Crystal & Case & Theory & Remark & Average nearest-neighbour bond length in cation plane 7 starting from the polarisation's positive face [Å] & Average nearest-neighbour bond length in cation plane 8 starting from the polarisation's positive face [Å] & Average nearest-neighbour bond length in cation plane 9 starting from the polarisation's positive face [Å] & Average nearest-neighbour bond length in cation plane 10 starting from the polarisation's positive face [Å] \\
\hline
freestanding HfO₂ membrane with (101) faces and 10 cation layers, derived from the polar oIII polymorph (Pca2_1) & polar axis c, bare & r2SCAN+rVV10 & not checked against measurements; it may have no barrier to the lower form; only metastable & 2.117 & 2.123 & 2.101 & 2.063 \\